Computed values

Ba₆In₂O (space group Fm3̄m) by DFT-r2SCAN → Im ε_inter at ħω = 0.5 eV 27, Im ε_inter at ħω = 0.75 eV 23, Im ε_inter at ħω = 1 eV 19, Im ε_inter at ħω = 1.25 eV 17, Im ε_inter at ħω = 1.5 eV 15, Im ε_inter at ħω = 2 eV 10
MnNi2Ir (space group P4/mmm) by DFT-r2SCAN → Im ε_inter at ħω = 0.5 eV 77, Im ε_inter at ħω = 0.75 eV 46, Im ε_inter at ħω = 1 eV 52, Im ε_inter at ħω = 1.25 eV 38, Im ε_inter at ħω = 1.5 eV 32, Im ε_inter at ħω = 2 eV 30
AgAuBi (space group F4̄3m) by DFT-r2SCAN → Im ε_inter at ħω = 3 eV 13, Im ε_inter at ħω = 5 eV 5.5
Ag7Al3 (space group Pm) by DFT-r2SCAN → Im ε_inter at ħω = 3 eV 6.9, Im ε_inter at ħω = 5 eV 3.4